Computed values

With PET-MAD-S 1.6 (machine-learned potential), we obtain for Sc replacing Zr (8-fold site) in hexagonal Zr5Ge4 (space group P63/mcm) (1/20 substitution) a substitution energy of 0.13 eV. Calculations on Ni replacing Pd (site 4 of 4) in monoclinic TaPd3 (space group P21/m) (1/24 substitution) with HSE06 (remark: doubtful: it includes the strain energy of another functional's geometry) yield a substitution energy of 0.65 eV. With PET-OMat-S (machine-learned potential), we obtain for W substituting for Cu in TiCu2Al (space group Fm-3m) (1 in 16) a substitution energy of 1.18 eV. With r²SCAN+rVV10, we obtain for S replacing Se (site 2 of 2) in orthorhombic MoSeTe (space group Imm2) (1/8 substitution) a substitution energy of -0.44 eV. Calculations on Ge replacing As in thortveitite-type Ca2As2O7 (1/6 substitution) with PET-OMat-S (machine-learned potential) yield a substitution energy of 0.70 eV. With r²SCAN, we obtain for Al replacing Ga in hexagonal CaAg3Ga2 (space group P6/mmm) (1/12 substitution) a substitution energy of -0.05 eV. Calculations on Fe replacing Ru in tetragonal Ta2W2Ru (space group I4/mmm) (1/5 substitution) with HSE06 yield a substitution energy of 0.67 eV. Calculations on Al replacing B (3-fold site) in monoclinic Ti3B4 (space group C2/m) (1/20 substitution) with HSE06 yield a substitution energy of 4.05 eV. Calculations on P replacing Se (next to 1 Ag, 2 Al and 1 Sn) in orthorhombic AgAlSnSe4 (space group Imma) (1/16 substitution) with HSE06 (remark: doubtful: it includes the strain energy of another functional's geometry) yield a substitution energy of 2.09 eV. With PBEsol, we obtain for S replacing Sb (next to 4 Ga) in rhombohedral Ga3Al2P3Sb2 (space group R3m) (1/8 substitution) a substitution energy of -0.54 eV. Calculations on Sn replacing Ge in orthorhombic BaAg2GeSe4 (space group I222) (1/4 substitution) with r²SCAN+SOC (remark: doubtful: it includes the strain energy of another functional's geometry) yield a substitution energy of -0.13 eV. With r²SCAN+SOC, we obtain for Sb replacing Sn in Cu3Au-type Pt3Sn (1/8 substitution) a substitution energy of 1.01 eV. Calculations on Tl replacing In (site 1 of 2) in triclinic Cu2ZnIn2S5 (space group P1) (1/8 substitution) with PBEsol yield a substitution energy of 1.08 eV. Calculations on Ge replacing Ga in tetragonal Y2Cu4GaAl3 (space group P-4m2) (1/4 substitution) with HSE06 yield a substitution energy of -0.08 eV. Calculations on Au replacing Ge in A15 Nb3Ge (1/8 substitution) with PET-OMAD-S (machine-learned potential) yield a substitution energy of 0.83 eV. Calculations on O replacing N in tetragonal TaN (space group I41md) (1/18 substitution) with SevenNet-0 (machine-learned potential) yield a substitution energy of -0.52 eV. With HSE06, we obtain for Zr replacing vanadium (next to 3 Ge and 7 Si) in orthorhombic V2Mo2Ge3Si5 (space group Amm2) (1/6 substitution) a substitution energy of 0.52 eV. With PBEsol, we obtain for Sc replacing Ti (site 2 of 2) in rhombohedral Ti3CrC4 (space group R-3m) (1/12 substitution) (remark: doubtful: the cells may differ in a second way, such as a distortion that only some of them made, so their differences needn't come from the stated change) a substitution energy of 1.25 eV. With r²SCAN+D3(BJ)-ATM, we obtain for Hf substituting for Ti in TiSi3C4 (space group Amm2) (1 in 6) (remark: doubtful: the cell isn't fully relaxed) a substitution energy of 0.65 eV. Calculations on Ga replacing Co in Heusler TaCo2Al (1/16 substitution) with PBEsol yield a substitution energy of 1.42 eV. With MACE-MPA-0+D3(BJ) (machine-learned potential), we obtain for Te replacing S (site 2 of 2) in monoclinic Al2S2ClBr (space group Cm) (1/12 substitution) a substitution energy of 1.49 eV. With r²SCAN, we obtain for Sn replacing As in tetragonal VPd5As (space group P4/mmm) (1/4 substitution) a substitution energy of 0.27 eV. Calculations on Br substituting for S (site 1 of 4) in HfZrNb2S8 (space group C2/m) (1 in 16) with SevenNet-0 (machine-learned potential) (remark: doubtful: it includes the strain energy of another functional's geometry) yield a substitution energy of -0.49 eV. Calculations on K replacing Ag in Cs2AgBiCl6 double perovskite (1/4 substitution) with r²SCAN (remark: doubtful) yield a substitution energy of -2.78 eV. With PBEsol, we obtain for Bi replacing Te in trigonal FrKAg2Te2 (space group P-3m1) (1/8 substitution) a substitution energy of 1.73 eV. Calculations on Zn substituting for Sn in pyrite-type SnO2 (space group Pa-3) (1 in 16) with r²SCAN+rVV10 yield a substitution energy of 5.14 eV. With HSE06, we obtain for Mg replacing Ti (site 1 of 3) in monoclinic ZrTi3Pt4Si4 (space group Pm) (1/6 substitution) (remark: doubtful: it includes the strain energy of another functional's geometry) a substitution energy of 1.55 eV. With PBEsol+D3(BJ), we obtain for Be substituting for Sb in rhombohedral Sb2Te3 (space group R-3m) (1 in 14) (remark: doubtful: it includes the strain energy of another functional's geometry) a substitution energy of 0.75 eV. With HSE06+D3(BJ), we obtain for P replacing S (next to 2 Mo and 1 Zr) in orthorhombic Zr2WMoS8 (space group Pmm2) (1/16 substitution) a substitution energy of 1.77 eV. With PET-OMAD-S (machine-learned potential), we obtain for Ga replacing Mg in beta-Mg2Si (1/16 substitution) a substitution energy of 0.68 eV. Calculations on P substituting for Bi (6-fold site) in BiO2 (space group C2/c) (1 in 12) with PBEsol (remark: doubtful: it relaxed to a cell whose proportions differ from the given one's by over 8%) yield a substitution energy of -2.65 eV. With PET-OMAD-S (machine-learned potential), we obtain for Tl replacing In in trigonal SrInP (space group P3m1) (1/9 substitution) a substitution energy of 0.21 eV.